Calculated properties

rev-vdW-DF2 gives the band of the Si-O stretch of OH bonded to Si (mixed with the bend of OH bonded to Si; motion of the slab's own bonds; the higher in wavenumber of 2 such; one mode per cell) at the reacting site before the step O-H* + O-SiCl3* → (O)2SiCl2* + HCl (earlier: SiCl4 binds at O-H and loses Cl as HCl) on amorphous SiO2 with 4.1 OH per nm² (1.5 nm² cell) (remark: one small patch, and a learned potential made the glass) a mean bond distance of the stretching bonds of 1.609 angstrom.
rev-vdW-DF2 gives the band of the symmetric C-H stretch of CH2 bonded to C and Ir (one mode per cell) at the reacting site after the step Pt(MeCp)Me3 → C9H15Pt* + H* (Pt(MeCp)Me3 dissociates at a C-H bond of the ring's methyl) on clean Ir(111) surface (1.0 nm² cell) (remark: the product may have lower forms) a mean bond distance of the stretching bonds of 1.098 angstrom.
r2SCAN+rVV10 gives the band of the symmetric Ge-H stretch of GeH3 bonded to Si (one mode per cell) at the reacting site after the step Ge2H6(g) → GeH3* + GeH3* (at the two atoms of one dimer (bare Si and bare Ge)) on otherwise H-covered Si(001)-2×1 (2.4 nm² cell) (remark: the product may have lower forms) a mean bond distance of the stretching bonds of 1.531 angstrom and a longitudinal Cartesian force constant between the bonded atoms of 15.6 eV/Å².
GGA-PBEsol predicts that the band of the Zr-O stretch of O bonded to two Zn and Zr (mixed with the symmetric Zn-O stretch of O bonded to two Zn and Zr; one mode per cell) at the reacting site after the step O-ZrCl3* + H2O → O-ZrCl2(OH)* + HCl (earlier: ZrCl4 binds at O-H and loses Cl as HCl) on OH-terminated amorphous InGaZnO4 (6.9 OH nm⁻²) (1.2 nm² cell) (remark: one small patch, and a learned potential made the glass; other bonds also changed, which the equation doesn't show; the product may have lower forms) has a mean bond distance of the stretching bonds of 1.954 angstrom.
r2SCAN+rVV10 predicts that the band of the symmetric Si-O stretch of O bonded to C and Si (mixed with the skeletal bend at Si bonded to C and three O; the higher in wavenumber of 2 such; one mode per cell) at the reacting site after the step O-H* + SiPh(OMe)3 → O-SiPh(OMe)2* + MeOH on surface-hydroxylated α-Al2O3(0001) with bridge-bonded OH at an areal density of 15.3 nm⁻² (1.4 nm² cell) (remark: the product may have lower forms) has a mean bond distance of the stretching bonds of 1.653 angstrom, a longitudinal Cartesian force constant between the bonded atoms of 21.7 eV/Å² and a contrib. of named motion to band of 34 %.
r2SCAN+rVV10 gives the band of the symmetric Ni-Mo stretch of Mo bonded to Cl, three Ni and two O (mixed with the motion of the slab's own bonds; one mode per cell) at the reacting site after the step MoO2Cl2 → MoO2Cl* + Cl* on clean Ni(111) surface (0.8 nm² cell) (remark: the product may have lower forms) a mean bond distance of the stretching bonds of 2.363 angstrom, a longitudinal Cartesian force constant between the bonded atoms of 6.3 eV/Å² and a contrib. of named motion to band of 35 %.
rev-vdW-DF2 predicts that the band of the less bonded N-H stretch of hydrogen-bonded NH2 bonded to Al (one mode per cell) at the reacting site after the step N-H* + HfCl4 → N-HfCl3* + HCl on (10-10) surface of AlN with one NH2 group bonded to each outermost aluminum and one hydrogen atom to each outermost nitrogen (0.9 nm² cell) (remark: the product may have lower forms) has a mean bond distance of the stretching bonds of 1.020 angstrom.
GGA-PBEsol gives the band of the C-H stretch of CH2 bonded to C and two Ru (the higher in wavenumber of 2 such; 2 modes per cell) at the reacting site after the step Et* → CH2=CH2* + H* (earlier: Et is adsorbed alone) on clean Ru(0001) surface (1.0 nm² cell) (remark: the product may have lower forms) a mean bond distance of the stretching bonds of 1.099 angstrom.
GGA-PBEsol gives the band of the O-C stretch of CH bonded to two C and O (mixed with the C-C stretch of CH3 bonded to C; one mode per cell) at the reacting site after the step AlMe2(OiPr) → AlMe(OiPr)* + Me* on clean Mo(110) surface (1.1 nm² cell) (remark: the product may have lower forms) a mean bond distance of the stretching bonds of 1.459 angstrom.
rev-vdW-DF2 gives the band of the O-H stretch of hydrogen-bonded OH bonded to two Hf (one mode per cell) at the reacting site after the step OH* + MeSO3H → O3SMe* + H2O on hydroxylated monoclinic HfO2(-111), with 2.3 terminal OH and 2.3 bridging OH per nm² (1.3 nm² cell) (remark: the product may have lower forms) a mean bond distance of the stretching bonds of 0.978 angstrom.
r2SCAN+rVV10 gives the band of the symmetric Si-C stretch of CH3 bonded to Si (one mode per cell) at the reacting site after the step SiMe3(NMe2) → SiMe3* + NMe2* on bare GaAs(110) surface (1.4 nm² cell) (remark: the product may have lower forms) a mean bond distance of the stretching bonds of 1.866 angstrom and a longitudinal Cartesian force constant between the bonded atoms of 14.6 eV/Å².
GGA-PBEsol predicts that the band of the symmetric N-H stretch of weakly hydrogen-bonded NH2 bonded to Si (7 modes per cell) at the reacting site before the step N-H* + HfI4 → N-HfI3* + HI on β-Si3N4(0001) functionalized with NH2 at 6.0/nm² and NH at 6.0/nm² (1.5 nm² cell) has a mean bond distance of the stretching bonds of 1.023 angstrom.
GGA-PBEsol gives the band of the S-H stretch of weakly hydrogen-bonded SH bonded to three Zn (one mode per cell) at the reacting site after the step S-H* + HfCl4 → S-HfCl3* + HCl on H2S-covered zinc-blende ZnS(110) (one molecule per topmost Zn, degree of dissociation into SH and H equal to 1/3) (1.2 nm² cell) (remark: the product may have lower forms) a mean bond distance of the stretching bonds of 1.389 angstrom.
r2SCAN+rVV10 gives the band of the W-O stretch of O bonded to Hf and three W (mixed with the Hf-O stretch of O bonded to Hf and three W; Hf-O stretch of O bonded to Hf and two W; the highest in wavenumber of 3 such; one mode per cell) at the reacting site after the step HfCl4 → HfCl3* + Cl* on W(110) bearing 0.5 ML O at threefold hollow sites in a (2×1) arrangement (1.1 nm² cell) (remark: the product may have lower forms) a mean bond distance of the stretching bonds of 2.121 angstrom, a longitudinal Cartesian force constant between the bonded atoms of 5.6 eV/Å² and a contrib. of named motion to band of 40 %.
rev-vdW-DF2 predicts that the band of the Sn-O stretch of O bonded to Hf and two Sn (mixed with the skeletal bend at Hf bonded to three Cl and three O; skeletal bend at Sn bonded to six O; one mode per cell) at the reacting site after the step HfCl4 → HfCl3* + Cl* on bare rutile SnO2(110) (1.3 nm² cell) (remark: the product may have lower forms) has a mean bond distance of the stretching bonds of 2.142 angstrom.